DFT-r2SCAN run on amorphous phase of InGaZnO4 (270 K/ps quench), In atom (bonded to 5 O; to 6 O without the defect; 3.61 Å from the defect) at an O vacancy holding two H (charge 0; as two H on metals; the missing O was bonded to 2 In and 2 Zn; nearest metals Zn at 1.8 Å, Zn at 2.0 Å, In at 2.2 Å, Ga at 3.4 Å and Ga at 3.5 Å) (remark: such values missed their lab check, which had only other elements; a learned potential made the glass; includes a lasting rearrangement of the glass) finished: QCC C_Q for In-115 = -302 MHz, EFG tensor asymmetry = 0.66